Calculated properties

According to PBEsol, cinnabar mercury telluride (-2.4% uniaxial deformation along [0001]) has a theoretical direct gap E<sub>g</sub>,dir of 0.393 eV. Experiment gives unstrained HgTe (zincblende, F-43m) a band gap of 0.0 eV (298 K, zero-gap, direct).
According to HSE06, ZnInN (P4/nmm) has a theoretical band gap E<sub>g</sub> of 0.00 eV.
At the HSE06 level, Sr<sub>2</sub>RuCuZn<sub>6</sub> (No. 12) (+2% (001) biaxial strain) shows a theoretical band gap E<sub>g</sub> of 0.00 eV.
According to SevenNet-0 (machine-learned potential), Ti<sub>3</sub>Co<sub>2</sub>NiSi<sub>3</sub> (No. 8) (-0.75% (001) biaxial strain) has an energy difference ΔE with respect to the unstrained lattice of 0.829 meV per atom and a mean in-plane stress (negative in compression) of -1.206 GPa.